Computed values

Fe2CoPt8 [C2/m] | EAM (force field) | lowest optical-branch frequency at the BZ center (negative for an imaginary mode): 74.92 1/cm
trigonal Ni2In3 intermetallic [P-3m1, No. 164], +1.5% strain along [11-20], no Poisson relaxation | v2-sregTM | electronic DOS in a window of about ±0.2 eV centered on the Fermi energy: 0.349 states/eV per atom
trigonal sodium rhodium sulfide (NaRhS2) [P-3m1, No. 164] | PET-OMat-S (machine-learned potential) (remark: without LO-TO splitting) | highest phonon wavenumber at q = 0 (without LO–TO splitting): 317 1/cm
trigonal KNiO6I [P312, No. 149], uniaxially strained by -1.2% along [0001] | DFT-LDA | average volume per atom: 13.7 Å^3/atom